DFT results

Within harmonic transition-state theory on RPBE//rev-vdW-DF2, the reaction Al(CH3CH(CH2)CH3)3I* + Cu* → Al(CH3CH(CH2)CH3)2I* + Cu(CH3CH(CH2)CH3)* on Al/Cu-terminated θ-CuAl2(101) is found to have a log10 of the forward rate constant in s⁻¹ (200 °C, per site at unit coverages) of 2.3, a log10 of the forward rate constant in s⁻¹ (300 °C, per site at unit coverages) of 4.1 and a log10 of the forward rate constant in s⁻¹ (400 °C, per site at unit coverages) of 5.3.

the reaction HCOOH* → HCOO* + H* on Ru(0001) precovered with 1.3 cod per nm² (1.59 nm² cell, cod: 1,5-cyclooctadiene) was studied in harmonic transition-state theory on optB88-vdW//rev-vdW-DF2 (remark: the same calculation in rev-vdW-DF2 missed its lab check on clean surfaces' barriers), where its log10 of the forward rate constant in s⁻¹ (200 °C) equals 12.2, its log10 of the forward rate constant in s⁻¹ (300 °C) equals 12.4, its log10 of the forward rate constant in s⁻¹ (400 °C) equals 12.5 and its log10 of the backward rate constant in s⁻¹ (300 °C, per site at unit coverages) equals 2.4.

Within harmonic transition-state theory on rev-vdW-DF2, the reaction NiCp(NO)* → Ni(cyclo[CCHCHCHCH])(NO)* + H* on Si-terminated NiSi2(111) precovered with 15.6 Ni per nm² (A = 1.15 nm²) (remark: this method missed its lab check on clean surfaces' barriers; may be too fast, as any rise to the separated fragments isn't counted) is found to have a log10 of the forward rate constant in s⁻¹ (200 °C) of 6.8, a log10 of the forward rate constant in s⁻¹ (300 °C) of 8.0, a log10 of the forward rate constant in s⁻¹ (400 °C) of 8.8 and a log10 of the reaction probability per collision from the gas (300 °C) of 0.0.

Within harmonic transition-state theory on rev-vdW-DF2, the reaction RuCl4* + H* → RuCl3* + HCl* on Ru/Si-terminated CsCl-type RuSi(110) precovered with 12.3 H per nm² (A = 0.97 nm²) (remark: this method missed its lab check on clean surfaces' barriers; the surface itself rearranges; the layer rearranges into a higher form than its reference, and a lower one may exist; may be too fast, as any rise to the separated fragments isn't counted) is found to have a log10 of the forward rate constant in s⁻¹ (200 °C, per site at unit coverages) of 8.6, a log10 of the forward rate constant in s⁻¹ (300 °C, per site at unit coverages) of 9.5 and a log10 of the forward rate constant in s⁻¹ (400 °C, per site at unit coverages) of 10.2.

Within harmonic transition-state theory on rev-vdW-DF2, the dissociation of adsorbed HfHF into adsorbed HfF and H on the Hf/N-terminated HfN(100) surface (remark: this method missed its lab check on barriers) is found to have a log10 of the forward rate constant in s⁻¹ (200 °C) of -0.9, a log10 of the forward rate constant in s⁻¹ (300 °C) of 1.6, a log10 of the forward rate constant in s⁻¹ (400 °C) of 3.4 and a log10 of the backward rate constant in s⁻¹ (300 °C, per site at unit coverages) of 8.9.

Within harmonic transition-state theory on rev-vdW-DF2, the elementary step Mo(C6H6)(CO)3* → Mo(CO)3* + C6H6* over Mo(110) in the presence of 9.1 preadsorbed CO species per nm² (A = 1.75 nm²) (remark: this method missed its lab check on clean surfaces' barriers; only an estimate, as no saddle converged; may be too fast, as any rise to the separated fragments isn't counted) is found to have a log10 of the forward rate constant in s⁻¹ (200 °C) of -45.7, a log10 of the forward rate constant in s⁻¹ (300 °C) of -35.4, a log10 of the forward rate constant in s⁻¹ (400 °C) of -28.2 and a log10 of the reaction probability per collision from the gas (300 °C, if the layer doesn't block it) of -15.1.

Within harmonic transition-state theory on RPBE//rev-vdW-DF2, the reaction Si2Cl6* → 2 SiCl3* on Si-terminated CoSi2(111) precovered with 3.6 CO per nm² (1.12 nm² cell) (remark: only an estimate, as no saddle converged; may be too fast, as any rise to the separated fragments isn't counted; the reactant is unbound in this method, so this means little) is found to have a log10 of the forward rate constant in s⁻¹ (200 °C) of -10.8, a log10 of the forward rate constant in s⁻¹ (300 °C) of -6.8 and a log10 of the forward rate constant in s⁻¹ (400 °C) of -3.9.

the reaction Ni(CH2CHCH2)(Cp)* + H* → Ni(CH2CHCH2)* + CpH* on Al-terminated NiAl(100) was studied in harmonic transition-state theory on rev-vdW-DF2 (remark: this method missed its lab check on barriers; only an estimate, as no saddle converged), where its log10 of the forward rate constant in s⁻¹ (200 °C, per site at unit coverages) equals 3.2, its log10 of the forward rate constant in s⁻¹ (300 °C, per site at unit coverages) equals 4.9, its log10 of the forward rate constant in s⁻¹ (400 °C, per site at unit coverages) equals 6.2 and its log10 of the backward rate constant in s⁻¹ (300 °C, per site at unit coverages) equals -2.3.

Within harmonic transition-state theory on r²SCAN+rVV10//rev-vdW-DF2, H2O* → OH* + H* on Rh(211) with 1.7 hfac ligands per nm² preadsorbed (1.78 nm² cell, hfac: hexafluoroacetylacetonate) (remark: the same calculation in rev-vdW-DF2 missed its lab check on clean surfaces' barriers; the layer rearranges into a lower form than its reference; the layer has a lower arrangement that the search missed; counts from the reactant's rearranged layer; the search may have missed a lower arrangement of the layer; the slab's lower magnetic state isn't used) is found to have a log10 of the forward rate constant in s⁻¹ (200 °C) of 2.7, a log10 of the forward rate constant in s⁻¹ (300 °C) of 4.5 and a log10 of the forward rate constant in s⁻¹ (400 °C) of 5.8.

Within harmonic transition-state theory on r²SCAN+rVV10//rev-vdW-DF2, the reaction IrCp(CO)2* + O* → Ir(cyclo[CCHCHCHCH])(CO)2* + OH* on Ir(111) precovered with 5.0 O per nm² (A = 1.61 nm²) (remark: the same calculation in rev-vdW-DF2 missed its lab check on clean surfaces' barriers; an adsorbate's ring lies on the surface, and has nearly left its metal; may be too fast, as any rise to the separated fragments isn't counted) is found to have a log10 of the forward rate constant in s⁻¹ (200 °C, per site at unit coverages) of 1.5, a log10 of the forward rate constant in s⁻¹ (300 °C, per site at unit coverages) of 3.7 and a log10 of the forward rate constant in s⁻¹ (400 °C, per site at unit coverages) of 5.2.

Within harmonic transition-state theory on r²SCAN+rVV10//rev-vdW-DF2, Si3H8* → SiH3SiH2SiH2* + H* on F-precovered, Si-terminated TaSi2(10-12) (15.7 F/nm²) (A = 1.53 nm²) (remark: the same calculation in rev-vdW-DF2 missed its lab check on clean surfaces' barriers; the surface itself rearranges; the layer rearranges into a lower form than its reference; an adsorbed state may be short-lived; it may split as it lands; the layer has a lower arrangement that the search missed; counts from the reactant's rearranged layer; the search may have missed a lower arrangement of the layer; may include a further rebuilding of the surface) is found to have a log10 of the forward rate constant in s⁻¹ (200 °C) of 2.7, a log10 of the forward rate constant in s⁻¹ (300 °C) of 4.4 and a log10 of the forward rate constant in s⁻¹ (400 °C) of 5.6.

Within harmonic transition-state theory on RPBE//rev-vdW-DF2, the reaction SiH3CH3* → CH3* + SiH3* on Si-terminated C54-TiSi2(111) precovered with 5.9 I per nm² (1.36 nm² cell) (remark: the layer has a lower arrangement that the search missed; DFT didn't follow the whole path; the reactant is unbound in this method, so this means little) is found to have a log10 of the forward rate constant in s⁻¹ (200 °C) of -14.0, a log10 of the forward rate constant in s⁻¹ (300 °C) of -9.9 and a log10 of the forward rate constant in s⁻¹ (400 °C) of -7.0.

Within harmonic transition-state theory on rev-vdW-DF2, C–SiH2 bond scission in cyclo[CH(SiH2)CHCHCHCH]* giving (Cp)* + SiH2* on Mo/Si-terminated tetragonal MoSi2(110) (remark: this method missed its lab check on barriers) is found to have a log10 of the forward rate constant in s⁻¹ (200 °C) of 6.2, a log10 of the forward rate constant in s⁻¹ (300 °C) of 7.6, a log10 of the forward rate constant in s⁻¹ (400 °C) of 8.5 and a log10 of the backward rate constant in s⁻¹ (300 °C, per site at unit coverages) of 8.1.

Within harmonic transition-state theory on RPBE//rev-vdW-DF2, the dissociation of adsorbed HCl into adsorbed Cl and H on Al/Ru-terminated RuAl(110) (remark: the saddle is mainly another motion than the bond's breaking) is found to have a log10 of the forward rate constant in s⁻¹ (200 °C) of 12.9, a log10 of the forward rate constant in s⁻¹ (300 °C) of 12.9, a log10 of the forward rate constant in s⁻¹ (400 °C) of 12.9, a log10 of the backward rate constant in s⁻¹ (300 °C, per site at unit coverages) of 1.0 and a log10 of the reaction probability per collision from the gas (300 °C) of -1.8.

the HfSi(210) surface reaction SiBrI2* → SiI2* + Br* (Si-terminated slab, cell edges b < c < a) was studied in harmonic transition-state theory on r²SCAN+rVV10//rev-vdW-DF2 (remark: the same calculation in rev-vdW-DF2 missed its lab check on barriers; the saddle is mainly another motion than the bond's breaking; further bonds break past the saddle), where its log10 of the forward rate constant in s⁻¹ (200 °C) equals 11.6, its log10 of the forward rate constant in s⁻¹ (300 °C) equals 11.8, its log10 of the forward rate constant in s⁻¹ (400 °C) equals 11.9 and its log10 of the backward rate constant in s⁻¹ (300 °C, per site at unit coverages) equals 7.0.

Within harmonic transition-state theory on r²SCAN+rVV10//rev-vdW-DF2, the decomposition of CH3CH(CH3)NCH* into CH3C(CH3)NCH* and H* over Ni/Si-terminated NiSi(010) (lattice constants ordered b < a < c) (remark: the same calculation in rev-vdW-DF2 missed its lab check on barriers) is found to have a log10 of the forward rate constant in s⁻¹ (200 °C) of 9.1, a log10 of the forward rate constant in s⁻¹ (300 °C) of 9.6, a log10 of the forward rate constant in s⁻¹ (400 °C) of 10.0 and a log10 of the backward rate constant in s⁻¹ (300 °C, per site at unit coverages) of 8.6.

the elementary step cyclo[C(CHO)CHCHCHCH]* + O* -> cyclo[C(CO)CHCHCHCH]* + OH* on the Pt(111) surface was studied in harmonic transition-state theory on optB88-vdW//rev-vdW-DF2 (remark: the same calculation in rev-vdW-DF2 missed its lab check on barriers), where its log10 of the forward rate constant in s⁻¹ (200 °C, per site at unit coverages) equals 0.3, its log10 of the forward rate constant in s⁻¹ (300 °C, per site at unit coverages) equals 2.5, its log10 of the forward rate constant in s⁻¹ (400 °C, per site at unit coverages) equals 4.1 and its log10 of the backward rate constant in s⁻¹ (300 °C, per site at unit coverages) equals -2.3.

the reaction Co(acac)3* → Co(CH3C(O)CHC(CH2)O)(acac)2* + H* on Co/Si-terminated CoSi(100) precovered with 3.8 I per nm² (1.56 nm² cell, acac: acetylacetonate) was studied in harmonic transition-state theory on rev-vdW-DF2 (remark: this method missed its lab check on clean surfaces' barriers; the search may have missed a lower arrangement of the layer; may be too fast, as any rise to the separated fragments isn't counted), where its log10 of the forward rate constant in s⁻¹ (200 °C) equals 2.1, its log10 of the forward rate constant in s⁻¹ (300 °C) equals 4.1 and its log10 of the forward rate constant in s⁻¹ (400 °C) equals 5.5.